{"compound": "L12 TiIr3", "space_group": "Pm-3m", "system": "(311) surface, 5.8 Å film", "method": "HSE06", "DOS near EF (about ±0.2 eV) [states/eV per atom]": 0.432}